Calculated properties

## NaPmTe2 [R-3m]
r²SCAN+rVV10 results
me* (DOS): 1.2 m_0
NC (300 K): 3.2e+19 per cm³
energy separation between the two lowest conduction bands: 2.13 eV
effective hole mass: 0.59 m_0
density-of-states mass md* for holes: 1.1 m_0
effective valence band density of states (300 K): 3e+19 per cm³

## Rb3Ta2BS11 [Cc]
r²SCAN+rVV10 results
average QTAIM charge of Rb: 0.84 e
average QTAIM charge of Ta: 2.10 e
average QTAIM charge of B: 1.72 e
average QTAIM charge of S: -0.77 e

## Sr2PtO4 [Pbam]
r²SCAN results
me*: 1.80 m_0

## NaMg2RhH8 [P-3m1]
r²SCAN + SOC results
valence-band spin splitting: 0.00 meV
spin-splitting parameter α of the valence band: 0.00 eV Å
conduction-band spin splitting: 0.00 meV
SOC-induced spin-splitting parameter α (conduction band): 0.00 eV Å